Computed values

crystal & space group & case & method & remark & effective mass of electrons [m₀] & lab value \\
\hline
ZrTeSe$_4$ & C2/m & +3% biaxial strain in the (100) plane & r2SCAN+D3(BJ) & - & 0.13 & - \\
KTlO & C2/m & +0.8% uniaxial strain along [100] & DFT (r2SCAN) & - & 0.41 & - \\
In$_3$ScO$_6$ & R-3 & +5.4% shear strain between [11-20] and [0001] & DFT (PBEsol) & - & 0.25 & - \\
KSrAs & P4/nmm & on the lattice of KSrSb & DFT-LDA & - & 0.18 & - \\
3C-SiC & F-43m & +2% biaxial strain in the (111) plane, other dimensions held & GLLB-SC & - & 0.31 & unstrained SiC (zincblende, F-43m): electron mass = 0.31 m_e \\
SrPtF$_6$ & Fm-3m & +1.5% biaxial strain in the (001) plane & GLLB-SC & doubtful & 2.25 & - \\
PN$_9$ & R-3 & - & DFT-LDA & - & 1.89 & - \\
Be$_2$SnGePAs$_3$ & P1 & - & GLLB-SC & - & 0.33 & - \\
Sr$_2$AgAuO$_4$ & C2/m & - & DFT (r2SCAN) & - & 1.31 & - \\
disodium selenate (Na$_2$SeO$_4$) & Cmcm & -1.5% uniaxial strain along [010] & DFT (r2SCAN) & - & 0.56 & - \\
Bi$_2$InSe$_4$Cl & C2/m & - & DFT (PBEsol) & - & 0.20 & - \\
Li$_2$GeTe$_3$ & Cm & Cm order & WC & - & 0.17 & - \\
CsKPb2As2 & P3m1 & - & MVS & - & 0.22 & - \\
YSc$_2$Al$_2$N$_5$ & R3m & - & DFT (r2SCAN) & - & 0.33 & - \\
LiAg$_2$VS$_3$Se & Cm & - & DFT (PBEsol) & doubtful & 2.45 & - \\
arsenic(V) chloride (AsCl$_5$) & P6$_3$/mmc & - & r2SCAN+D3(BJ) & - & 0.46 & - \\